According to optB88-vdW, 3R-WS2 (R3m) (remark: doubtful: it includes the strain energy of another functional's geometry) has a ΔEf of -0.97 eV atom⁻¹. As measured, WS2 (C7, P63/mmc) has a formation enthalpy of -259.4 kJ/mol (298.15 K).

At the DFT-PBEsol level, Ag2AlGaO4 (R-3m) (1 + 1 superlattice) shows a low-frequency dielectric constant of 11.1.